Simulation summary

## Cs6LiTl5Sn7 (Cm)
DFT (r2SCAN) results
formation energy ΔE_cp relative to the most competing phases: 22 meV/atom

## In1 Mn8 Mo3 (P4̄m2, no. 115)
DFT (r2SCAN) results
modulus of elasticity in shear: 73 GPa
Young's modulus: 177 GPa

## (211) Cu1 Mn2 S3 surface (Ibam, no. 72)
DFT (r2SCAN) results
γ_surf: 0.55 J/m²

## ScSnSbS5 (P63mc)
r²SCAN+rVV10 results
net magnetization: 0.00 μ_B/atom